Calculated properties

NH2/OH/NH-terminated amorphous Si2N2O (1.7, 3.4 and 3.4 groups/nm², respectively), reaction N-H* + SiH3Me → N-SiH2Me* + H2 (SiH3Me = methylsilane), 1.18 nm² cell, gas at 10 Pa
functional: transition-state theory on r2SCAN+rVV10
remark: this method missed its lab check on sticking probabilities; its edge-sharing tetrahedra may be unusually reactive; one patch of a glass that a learned potential made; the slab has a lower form; with estimated vibrations
log10 of the prefactor of the reaction from the adsorbed state in s⁻¹ at 250 °C: 10.9
log10 of the rate constant from the adsorbed state in s⁻¹ at 250 °C: -3.1